Simulation summary

At the r2SCAN level, the V$_{Ca}^{0}$ defect (14-fold site) in Ca$_3$Pd$_2$Sn$_3$ (P-1, no. 2) (supercell size: 32 atoms) shows an average outward displacement of the defect's nearest neighbors of -0.038 angstrom and a displacement d$_{max}$ of the most displaced host atom of 0.226 angstrom.
According to r2SCAN, the V$_{Ta}^{0}$ defect (3-fold site) in Ta$_4$B$_3$Sn (P6$_3$/mmc, no. 194) (supercell size: 48 atoms) has an average outward displacement of the defect's nearest neighbors of -0.033 angstrom and a displacement d$_{max}$ of the most displaced host atom of 0.044 angstrom.
At the r2SCAN level, the Ti$_{Al}^{0}$ defect in TiMo$_5$Al$_2$ (P-4m2, no. 115) (supercell size: 32 atoms) shows an average outward displacement of the defect's nearest neighbors of 0.011 angstrom and a displacement d$_{max}$ of the most displaced host atom of 0.029 angstrom.
According to r2SCAN, the Vac$_{O}^{0}$ defect in RbH$_4$VO$_2$F$_4$ (C2/c, no. 15) (supercell size: 24 atoms) has an average outward displacement of the defect's nearest neighbors of -0.583 angstrom and a displacement d$_{max}$ of the most displaced host atom of 0.678 angstrom.
At the PBEsol level, the V$_{Hf}^{0}$ defect in Hf$_2$CrSi$_2$ (P4/mbm, no. 127) (supercell size: 30 atoms) shows an average outward displacement of the defect's nearest neighbors of -0.045 angstrom and a displacement d$_{max}$ of the most displaced host atom of 0.238 angstrom.
At the r2SCAN+rVV10 level, the V$_{Mo}^{0}$ defect (site 1 of 3) in TaMo$_3$S$_7$Te (P3m1, no. 156) (supercell size: 36 atoms) shows an average outward displacement of the defect's nearest neighbors of 0.017 angstrom and a displacement d$_{max}$ of the most displaced host atom of 0.178 angstrom.
According to r2SCAN, the V$_{Pd}^{0}$ defect in Cs$_2$PdH$_2$ (I4/mmm, no. 139) (supercell size: 25 atoms) has an average outward displacement of the defect's nearest neighbors of 0.336 angstrom and a displacement d$_{max}$ of the most displaced host atom of 0.336 angstrom.
According to r2SCAN, the V$_{In}^{0}$ defect in Ba$_3$InSe$_4$Cl (I4/mcm, no. 140) (supercell size: 36 atoms) has an average outward displacement of the defect's nearest neighbors of -0.420 angstrom and a displacement d$_{max}$ of the most displaced host atom of 0.762 angstrom.
According to r2SCAN+D3(BJ), the Vac$_{B}^{0}$ defect in VB$_2$F$_8$ (C2/m, no. 12) (supercell size: 33 atoms) has an average outward displacement of the defect's nearest neighbors of 0.657 angstrom and a displacement d$_{max}$ of the most displaced host atom of 1.130 angstrom.
According to r2SCAN, the V$_{Ge}^{0}$ defect (next to 2 Ge, 2 Mo, 3 Si and 3 W) in W$_2$MoGe$_3$Si$_3$ (Cm, no. 8) (supercell size: 27 atoms) has an average outward displacement of the defect's nearest neighbors of -0.045 angstrom and a displacement d$_{max}$ of the most displaced host atom of 0.214 angstrom.
According to r2SCAN, the Nb$_{Zr}^{0}$ defect in ZrNb$_2$N$_3$ (R32, no. 155) (supercell size: 48 atoms) has an average outward displacement of the defect's nearest neighbors of -0.035 angstrom and a displacement d$_{max}$ of the most displaced host atom of 0.037 angstrom.
According to PBEsol, the V$_{Ca}^{0}$ defect in Ca$_2$Ga$_7$Ge (P-4m2, no. 115) (supercell size: 30 atoms) has an average outward displacement of the defect's nearest neighbors of -0.024 angstrom and a displacement d$_{max}$ of the most displaced host atom of 0.048 angstrom.
At the r2SCAN level, a neutral Mo vacancy (site 2 of 4) in Mo7Ag (C2/m) (32-atom cell) shows an average outward displacement of the defect's nearest neighbors of -0.090 angstrom and a displacement d$_{max}$ of the most displaced host atom of 0.252 angstrom.
At the r2SCAN level, the V$_{Hf}^{0}$ defect in HfCoSi (P4/nmm, no. 129) (supercell size: 24 atoms) shows an average outward displacement of the defect's nearest neighbors of -0.018 angstrom and a displacement d$_{max}$ of the most displaced host atom of 0.109 angstrom.
According to r2SCAN, the V$_{S}^{0}$ defect (site 1 of 2) in MgS (Pmmn, no. 59) (supercell size: 72 atoms) has an average outward displacement of the defect's nearest neighbors of -0.222 angstrom and a displacement d$_{max}$ of the most displaced host atom of 0.232 angstrom.
At the r2SCAN level, the Al$_{Cu}^{0}$ defect (site 2 of 3) in Ti$_5$Cu$_3$Al$_2$ (P3m1, no. 156) (supercell size: 40 atoms) shows an average outward displacement of the defect's nearest neighbors of 0.042 angstrom and a displacement d$_{max}$ of the most displaced host atom of 0.124 angstrom.